Task: estimate the r2SCAN result for the (0001) Mo2Ta5 surface (space group R-3m) (6.5 Å thin film).
Answer: density of states within about 0.2 eV of the Fermi level 1.484 states/eV per atom

Q: What does HSE06 give for the (11-20) AlFeCu2O4 surface (space group P-3m1) (4.2 Å thin film) (remark: doubtful: it includes the strain energy of another functional's geometry)?
A: The surface energy is 1.19 J/m2.

Q: What does PBEsol give for Fe substituting for Ru (site 1 of 2) in Ru2RhCo5 (space group P3m1) (12.5% Fe) (remark: doubtful)?
A: The density of states within about 0.4 eV of the Fermi level is 1.155 states/eV per atom, the spin polarisation near the Fermi level is -10.05 %, the net spin moment of the cell is 23.3 μB and the largest spin moment on one atom is 1.767 μB.

Q: What does r2SCAN give for a substitutional indium impurity at the tin site in Sn4AuPd (space group P4/mmm) (substitution level 1/16)?
A: The density of states within about 0.4 eV of the Fermi level is 0.385 states/eV per atom.

Task: estimate the PBEsol result for the (001) IrPTe surface (space group Pbca) (18.3 Å thin film).
Answer: computed smallest direct gap 0.697 eV

Task: estimate the PBEsol result for Ti6Sn2Pt (space group P-62m).
Answer: energy of formation -0.48 eV/atom

Q: What does SOGGA give for the (010) Ni3W4 surface (space group Cm) (4.0 Å thin film) (remark: doubtful: the cell's symmetry or starting geometry may have kept it from a lower structure)?
A: The density of states within about 0.2 eV of the Fermi level is 1.323 states/eV per atom.

Q: What does PBEsol give for the (100) surface of LaBi2Sb2 (space group Cmcm) (4.5 Å film)?
A: The mean distance to the nearest neighbour is 3.032 Å, the distance between the film's outermost nuclei is 2.605 Å and the shortest distance between two atoms is 2.980 Å.

Q: What does r2SCAN give for CaMg2Cu2 (space group P-1)?
A: The density of states within about 0.4 eV of the Fermi level is 0.454 states/eV per atom, the shear modulus (Hill average) is 22.69 GPa, the Young's modulus (Hill average) is 58.51 GPa, the Poisson's ratio (Hill average) is 0.289, the longitudinal speed of sound in a polycrystal is 4.766 km/s and the transverse speed of sound in a polycrystal is 2.595 km/s.

Task: estimate the r2SCAN result for the (110) BiScSe surface (space group P4/nmm) (10.8 Å thin film).
Answer: surface energy 0.38 J/m2

Task: estimate the TM result for a sheet of PtTeSe4 (space group P-1) (2 layers) (remark: doubtful).
Answer: hole mass (harmonic mean over directions) 0.654 m_e

Task: estimate the r2SCAN result for the (001) Sn3InAg surface (space group C2/m) (17.4 Å thin film).
Answer: surface energy 0.49 J/m2

Task: estimate the PBEsol result for a neutral Ir-on-W antisite in WIr7 (space group Fm-3m) (32-atom cell, W-rich).
Answer: defect formation energy 1.51 eV

Task: estimate the HSE06 result for a substitutional lithium impurity at the silver site (site 3 of 3) in Al3ZnAg4Ca2 (space group P-4m2) (substitution level 1/16) (remark: doubtful: the cells may differ in a second way, such as a distortion that only some of them made, so their differences needn't come from the stated change).
Answer: substitution energy 0.34 eV

Task: estimate the r2SCAN+rVV10 result for a substitutional gallium impurity at the silicon site (site 1 of 3) in Co12Zr2Si7 (space group P-6) (substitution level 1/14).
Answer: net spin moment of the cell 8.932 μB and largest spin moment on one atom 1.202 μB

Task: estimate the LDA result for IrNb (space group Pmma) (remark: doubtful: the average over energy may be far from the value at the Fermi level itself, and can even change the other way).
Answer: density of states within about 0.4 eV of the Fermi level 0.865 states/eV per atom

Task: estimate the PBEsol result for RuSrPF (space group P4/nmm).
Answer: volume 17.1 Å³/atom

Q: What does r2SCAN give for the (100) surface of TlHfS2F (space group P21/m) (15.0 Å film)?
A: The computed smallest direct gap is 1.835 eV.

Task: estimate the HSE06 result for neutral hydrogen at an interstitial site in Al2YbSi2 (space group P-3m1) (30-atom simulation cell).
Answer: density of states within about 0.4 eV of the Fermi level 0.149 states/eV per atom

Task: estimate the r2SCAN result for Mo3NbTi4C4 (space group R3m).
Answer: density of states within about 0.4 eV of the Fermi level 0.754 states/eV per atom

Task: estimate the r2SCAN result for an isolated sheet of CrLiBr4 (space group P2/m) (layer count 2).
Answer: computed band gap 1.33 eV

Q: What does HSE06 give for a substitutional bismuth impurity at the arsenic site in Ag3AsS4 (space group Pmn21) (x_Bi = 25%)?
A: The lattice constant a is 8.008 Å, the lattice constant b is 7.047 Å, the lattice constant c is 6.703 Å, the mean distance from the doped site to its 4 nearest neighbours is 2.462 Å and the change in volume per atom is 2.523 %.

Q: What does r2SCAN give for a substitutional niobium impurity at the titanium site (site 1 of 5) in Ta3Ti5N4 (space group P4mm) (substitution level 1/20)?
A: The lattice constant a is 3.067 Å, the lattice constant c is 16.09 Å, the mean distance from the doped site to its nearest neighbour is 2.311 Å and the change in volume per atom is 0.240 %.

Q: What does PET-OMAD-S (machine-learned potential) give for CdMg7Ge4O16 (space group C2221) (pair arrangement: intermediate)?
A: The interaction energy of the pair (negative for attraction) is -0.145 eV.